DFT results

- K2NiF4-type calcium orthosilicate, +3% biaxial strain in the (100) plane, other dimensions held: ωB97X calculated VBM–CBM gap 11.28 eV
- trigonal ordered Sn0.125Si0.375Ge0.5 (P3m1), at 1 GPa: optB88-vdW calculated VBM–CBM gap 0.00 eV
- Ta8Ga (I4/mmm): MS0 calculated VBM–CBM gap 0.00 eV
- MgCN2 (P63/mmc), +2.25% shear strain between [1-100] and [0001]: GW (G0W0 from PBEsol) calculated VBM–CBM gap 6.12 eV
- tetragonal HfS2 (hafnium(IV) sulfide) (I4/m): r2SCAN calculated VBM–CBM gap 1.56 eV [observed: HfS2 (C6): band gap 1.96 eV (indirect)]
- orthorhombic Zn2AlNO2 (Cmc21): PBE0 calculated VBM–CBM gap 3.97 eV
- hexagonal CaAg5 (P6/mmm): HSE06 calculated VBM–CBM gap 0.00 eV
- K6B2AsP3 (P1): HSE06 calculated VBM–CBM gap 2.33 eV
- monoclinic ordered HgS0.25Se0.75 (Cm), on the lattice of Cd4SSe3: HSE06 calculated VBM–CBM gap 0.00 eV
- tetragonal Cs2SeCl4Br2 (I4/mmm), +3% biaxial strain in the (001) plane, other dimensions held: HSE06 calculated VBM–CBM gap 2.98 eV
- orthorhombic ordered Sc0.5Ga0.5N (Pmc21): HSE06 calculated VBM–CBM gap 3.69 eV
- rhombohedral BiAlO3: HSE06 calculated VBM–CBM gap 4.09 eV
- TaNbWRu (P4mm): WC calculated VBM–CBM gap 0.00 eV
- tetragonal TaGaAs (P4/nmm): HSE12s calculated VBM–CBM gap 0.00 eV
- cubic Ba2RuH6 (Fm-3m): GW (G0W0 from PBE) calculated VBM–CBM gap 2.97 eV
- trigonal YCu2P2 (P-3m1): PBEsol calculated VBM–CBM gap 0.00 eV